Calculated properties

DFT-r2SCAN predicts that RhPd5In2 (#55) has an absorption of a small sphere in water (400 to 700 nm) of 16 μm²/μm³ and an absorption of a small sphere in water (700 to 1350 nm) of 4.5 μm²/μm³.
DFT-r2SCAN predicts that Ca2ScIn3 (#65) has an absorption of a small sphere in water (400 to 700 nm) of 17 μm²/μm³ and an absorption of a small sphere in water (700 to 1350 nm) of 6.3 μm²/μm³.
DFT-r2SCAN predicts that Sc2MgGaN (#123) has an absorption of a small sphere in water (400 to 700 nm) of 13 μm²/μm³ and an absorption of a small sphere in water (700 to 1350 nm) of 5.2 μm²/μm³.
DFT-r2SCAN gives Hf4Fe5Al (#123) an absorption of a small sphere in water (400 to 700 nm) of 11 μm²/μm³ and an absorption of a small sphere in water (700 to 1350 nm) of 4.9 μm²/μm³.
DFT-r2SCAN gives Y5Ni2Bi (#140) an absorption of a small sphere in water (400 to 700 nm) of 20 μm²/μm³ and an absorption of a small sphere in water (700 to 1350 nm) of 6.5 μm²/μm³.
r2SCAN+U gives SrV2SbO8 (#12) an absorption of a small sphere in water (400 to 700 nm) of 5.3 μm²/μm³ and an absorption of a small sphere in water (700 to 1350 nm) of 8.8 μm²/μm³.
DFT-r2SCAN gives Sr2Cu4SbAs3 (#115) an absorption of a small sphere in water (400 to 700 nm) of 14 μm²/μm³ and an absorption of a small sphere in water (700 to 1350 nm) of 9.1 μm²/μm³.
DFT-r2SCAN predicts that CaPtGa2 (#63) has an absorption of a small sphere in water (400 to 700 nm) of 20 μm²/μm³ and an absorption of a small sphere in water (700 to 1350 nm) of 6.1 μm²/μm³.
DFT-r2SCAN predicts that ScMg2Au4Al (R-3m) has an absorption of a small sphere in water (400 to 700 nm) of 17 μm²/μm³ and an absorption of a small sphere in water (700 to 1350 nm) of 3.1 μm²/μm³.
DFT-r2SCAN gives La2Pd2Si3 (#63) an absorption of a small sphere in water (400 to 700 nm) of 15 μm²/μm³ and an absorption of a small sphere in water (700 to 1350 nm) of 5.8 μm²/μm³.
DFT-r2SCAN predicts that Ir2HfAl (P4/mmm) has an absorption of a small sphere in water (400 to 700 nm) of 12 μm²/μm³ and an absorption of a small sphere in water (700 to 1350 nm) of 3.8 μm²/μm³.
DFT-r2SCAN gives Y3Pd4Sn4 (#71) an absorption of a small sphere in water (400 to 700 nm) of 20 μm²/μm³ and an absorption of a small sphere in water (700 to 1350 nm) of 6.3 μm²/μm³.
r2SCAN+rVV10 predicts that Na3PtSb2 (#71) has an absorption of a small sphere in water (400 to 700 nm) of 11 μm²/μm³ and an absorption of a small sphere in water (700 to 1350 nm) of 4.6 μm²/μm³.
DFT-r2SCAN predicts that HfZr2Zn (#123) has an absorption of a small sphere in water (400 to 700 nm) of 16 μm²/μm³ and an absorption of a small sphere in water (700 to 1350 nm) of 4.4 μm²/μm³.
DFT-r2SCAN predicts that Ta2Ru5SiB2 (#127) has an absorption of a small sphere in water (400 to 700 nm) of 7.3 μm²/μm³ and an absorption of a small sphere in water (700 to 1350 nm) of 2.6 μm²/μm³.
DFT-r2SCAN gives LaZnSn2 (#129) an absorption of a small sphere in water (400 to 700 nm) of 13 μm²/μm³ and an absorption of a small sphere in water (700 to 1350 nm) of 6.5 μm²/μm³.
DFT-r2SCAN gives Y3Mg3Rh2Zn (P-62m) an absorption of a small sphere in water (400 to 700 nm) of 17 μm²/μm³ and an absorption of a small sphere in water (700 to 1350 nm) of 4.9 μm²/μm³.
DFT-r2SCAN gives Y4PdIn12 (#229) an absorption of a small sphere in water (400 to 700 nm) of 13 μm²/μm³ and an absorption of a small sphere in water (700 to 1350 nm) of 3.6 μm²/μm³.
DFT-r2SCAN predicts that RhPd5Al6 (#65) has an absorption of a small sphere in water (400 to 700 nm) of 34 μm²/μm³ and an absorption of a small sphere in water (700 to 1350 nm) of 1.8 μm²/μm³.
DFT-r2SCAN gives VRh4Pt2 (C2/m) an absorption of a small sphere in water (400 to 700 nm) of 6.8 μm²/μm³ and an absorption of a small sphere in water (700 to 1350 nm) of 1.7 μm²/μm³.
DFT-r2SCAN gives Cu6ZnSn (#187) an absorption of a small sphere in water (400 to 700 nm) of 25 μm²/μm³ and an absorption of a small sphere in water (700 to 1350 nm) of 1.6 μm²/μm³.
DFT-r2SCAN gives La2MgIr3Ge4 (#115) an absorption of a small sphere in water (400 to 700 nm) of 21 μm²/μm³ and an absorption of a small sphere in water (700 to 1350 nm) of 6.6 μm²/μm³.
DFT-r2SCAN predicts that NiB (I41/amd) has an absorption of a small sphere in water (400 to 700 nm) of 17 μm²/μm³ and an absorption of a small sphere in water (700 to 1350 nm) of 6.4 μm²/μm³.
DFT-r2SCAN predicts that Cu2Zn6Al (C2/m) has an absorption of a small sphere in water (400 to 700 nm) of 9.2 μm²/μm³ and an absorption of a small sphere in water (700 to 1350 nm) of 3.5 μm²/μm³.